Calculations on the initial uptake of RuO4 after the inhibitor butylamine (100 Pa; a full layer wherever it stays) on bare Ru(0001) versus methylated amorphous SiO2 (a model of SiOCH), with 2.8 Si-CH3 and 1.4 OH per nm² (precursor at 10 Pa) with transition-state theory on r2SCAN+rVV10 (no better than guessing on published processes) (remark: this method missed its lab check on sticking probabilities; first steps on ideal surfaces, not a film's selectivity; one patch of a glass that a learned potential made; the slab may have a lower form; this approach missed its lab check on selectivity; uptake on Ru(0001) may be too high; uptake on SiOCH may be too low) yield an orders of magnitude by which uptake on Ru(0001) is faster than on SiOCH at 150 °C of 13.2, an orders of magnitude by which uptake on Ru(0001) is faster than on SiOCH at 250 °C of 11.5 and an orders of magnitude by which uptake on Ru(0001) is faster than on SiOCH at 350 °C of 10.2.